Calculated properties

When Pd on Zn's site in wurtzite ZnO (P63mc) (charge -1, spin 1/2, about Cs symmetry, nucleus: O with 3 Zn at 1.93 Å and 1 Pd at 2.31 Å, 2.31 Å from the atom with the most spin) is calculated with r2SCAN on HSE06 geometries (remark: in a test radical the isotropic part was over 25% off the all-electron value), the ¹⁷O hyperfine coupling (Axx + Ayy + Azz)/3 is -58.5 MHz and the uniaxial hyperfine constant b of the oxygen-17 nucleus (A∥ = a + 2b) is -14.0 MHz.